Ba5Bi6KO18 in P3, trigonal was studied in r2SCAN, from the optical spectrum, where its intraband plasma frequency equals 1.58 eV.

Within PBEsol, from the optical spectrum, Cr3Si-type Nb3Sb (wavelength: 633, thickness: 10) is found to have an intraband plasma frequency of 2.46 eV.

SScSi in P3m1, trigonal (wavelength: 633, thickness: 10) was studied in PBEsol, from the optical spectrum, where its intraband plasma frequency equals 2.46 eV.

Within r2SCAN, from the optical spectrum, AsNa in P4/mmm, tetragonal is found to have an intraband plasma frequency of 8.20 eV.

half-Heusler AuMgSn was studied in r2SCAN, from the optical spectrum, where its intraband plasma frequency equals 6.85 eV.

N5Sc6 in C2/m, monoclinic was studied in r2SCAN, from the optical spectrum, where its intraband plasma frequency equals 3.03 eV.

BaBi2KO6 in Fm-3m, cubic was studied in r2SCAN, from the optical spectrum, where its intraband plasma frequency equals 3.97 eV.

N4OTi4 in I4/m, tetragonal was studied in r2SCAN, from the optical spectrum, where its intraband plasma frequency equals 4.42 eV.

Within r2SCAN, from the optical spectrum, Zn4AlO5 in I-4 is found to have an intraband plasma frequency of 3.52 eV.

BaSrAg2O4 in P4/mmm was studied in r2SCAN, from the optical spectrum, where its intraband plasma frequency equals 4.38 eV.

Si3C2 in I41/amd was studied in r2SCAN+rVV10, from the optical spectrum, where its intraband plasma frequency equals 4.56 eV.

Within r2SCAN, from the optical spectrum, Si16C15N in I-43m is found to have an intraband plasma frequency of 3.07 eV.

Nb5Se4 in I4/m, tetragonal was studied in r2SCAN, from the optical spectrum, where its intraband plasma frequency equals 3.10 eV.

Within PBEsol, from the optical spectrum, Br2SbSc2 in P-3m1, trigonal (wavelength: 555, thickness: 200) is found to have an intraband plasma frequency of 2.90 eV.

Within r2SCAN, from the optical spectrum, Mn4SbTe4 in I-4, tetragonal (wavelength: 633, thickness: 10) is found to have an intraband plasma frequency of 1.58 eV.

Within r2SCAN, from the optical spectrum, Ho2Fe3Si5 in P4/mnc (wavelength: 250, thickness: 10) is found to have an intraband plasma frequency of 1.27 eV.